With DFT-r2SCAN, we obtain for CaZn4Si3 in P4/mmm, no. 123 a formation enthalpy of -0.17 eV/atom.

With DFT-r2SCAN, we obtain for SrMg7Al5 in Imm2 a formation enthalpy of -0.08 eV/atom.